Simulation summary

r²SCAN+U predicts that NaCo2Mo2O10H3 in C2/m has a mean Bader effective charge QB of Na of 0.91 e, a mean Bader effective charge QB of Co of 1.46 e, a mean Bader effective charge QB of Mo of 2.75 e, a mean Bader effective charge QB of O of -1.12 e and a mean Bader effective charge QB of H of 0.64 e.